DFT results

Calculations on the (100) surface of B19 MoIr (Pmma) with the study of adsorption in HSE06 (starting from r2SCAN's structures) yield a CO adsorption energy (HSE06) of -2.205 eV. With r2SCAN+U, we obtain for high-pressure clinoenstatite (MgSiO3) (C2/c) a density ρ of 3.30 g/cm^3. As measured, MgSiO3 (phase not stated) has a density of 3.21 g/cm³ (293 K).